DFT results

[G0W0@r²SCAN + r²SCAN relaxation energies] anatase (O2Ti), Ag interstitial (remark: a lower state may be missing; less sure for a partly filled d or f shell; the host's gap is unsure; not converged with the cell's size; not checked against measurements): transition level above valence band (+3/+2) = 1.34 eV, transition level above valence band (+2/+1) = 1.72 eV